Computed values

Calculations on Sr₂Cu₂NpS₅ (strontium copper neptunium sulfide) [#12] with r2SCAN meta-GGA yield an energy separation to the next valence band of the same spin of 0.03 eV.

Calculations on Tl₃Ni₂CoF₉ (thallium nickel cobalt fluoride) [#164] with r²SCAN+U yield an energy separation to the next valence band of the same spin of 0.00 eV.

Calculations on TlSrPuBr6 [P-31c] with r²SCAN+rVV10 yield an energy separation to the next valence band of the same spin of 0.00 eV and a depth of the opposite-spin valence-band top below the VBM of 1.02 eV.

With r2SCAN meta-GGA, we obtain for Na₂CaPuO₄ (sodium calcium plutonium oxide) [#10] an energy separation to the next valence band of the same spin of 0.12 eV.

With r²SCAN+rVV10, we obtain for KPuH₂Br₈ [#2] an energy separation to the next valence band of the same spin of 0.01 eV.

Calculations on Zn₂MnNbO₆ (zinc manganese niobium oxide) [#1] with r²SCAN+U yield an energy separation to the next valence band of the same spin of 0.59 eV.

Calculations on K₂MnF₆ (potassium manganese fluoride) [#225] with r²SCAN+U yield an energy separation to the next valence band of the same spin of 0.00 eV.

Calculations on Ca2NiWO6 [P21/c] with r²SCAN+U yield an energy separation to the next valence band of the same spin of 0.00 eV.

With r²SCAN+rVV10, we obtain for Cs₂NpO₂Cl₄ [#12] an energy separation to the next valence band of the same spin of 0.80 eV and a depth of the opposite-spin valence-band top below the VBM of 0.71 eV.

With r2SCAN meta-GGA, we obtain for SrCuP₂O₇ [#14] an energy separation to the next valence band of the same spin of 0.03 eV.

Calculations on Li₂YNpS₄ (lithium yttrium neptunium sulfide) [#10] with r2SCAN meta-GGA yield an energy separation to the next valence band of the same spin of 0.01 eV.

Calculations on TlCrF₃ (thallium chromium fluoride) [#127] with r²SCAN+U yield an energy separation to the next valence band of the same spin of 0.17 eV.

Calculations on K₂MnRh₂S₆ (potassium manganese rhodium sulfide) [#12] with r2SCAN meta-GGA yield an energy separation to the next valence band of the same spin of 0.00 eV.

Calculations on KBa₃RuO₆ (potassium barium ruthenium oxide) [#167] with r2SCAN meta-GGA yield an energy separation to the next valence band of the same spin of 0.00 eV.

With r²SCAN+U, we obtain for MnVF₆ (manganese vanadium fluoride) [#2] an energy separation to the next valence band of the same spin of 0.04 eV.

With r²SCAN+rVV10, we obtain for LiTlUTe3 [Cmcm] an energy separation to the next valence band of the same spin of 0.00 eV.